DFT results

crystal & symmetry & case & functional & remark & result \\
\hline
monoclinic ZrO2 & P21/c & Sn on Zr's site & r2SCAN with HSE06 band edges & further charges may be stable & PL FWHM (300 K, hole capture, initial charge -2) 0.63 eV \\
Al2SiO5 & Pnnm, orthorhombic & point defect Mg_Al, atomic position 4e: 0, 0, 0.24 & r2SCAN with HSE06 band edges & further charges may be stable & free-to-bound emission linewidth at room temperature (electron capture in charge state 0) 0.85 eV \\
Sr3P6O6N8 & P-3, trigonal & point defect O_i & r2SCAN with HSE06 band edges & - & free-to-bound emission linewidth at room temperature (electron capture in charge state -1) 0.79 eV \\
Tb3ONSe2 & C2/m, monoclinic & point defect C_N & r2SCAN with HSE06 band edges & - & PL FWHM (300 K, hole capture, initial charge -1) 0.40 eV \\
BaPbF6 & R-3 & S on F's site & r2SCAN with HSE06 band edges & further charges may be stable & PL FWHM (300 K, hole capture, initial charge -1) 0.71 eV \\
WOF4 (tungsten oxytetrafluoride) & I4, tetragonal & substitutional vanadium on the W site & r2SCAN+rVV10 with HSE06 band edges & - & free-to-bound emission linewidth at room temperature (electron capture in charge state 0) 0.85 eV \\
BiPO4 & P21/m & Mg on Bi's site & r2SCAN with HSE06 band edges & further charges may be stable & free-to-bound emission linewidth at room temperature (electron capture in charge state 0) 0.76 eV \\
SrSiO3 (strontium metasilicate) & Pm-3m, cubic & point defect Li_Sr & r2SCAN with HSE06 band edges & further charges may be stable & free-to-bound emission linewidth at room temperature (electron capture in charge state 0) 0.69 eV \\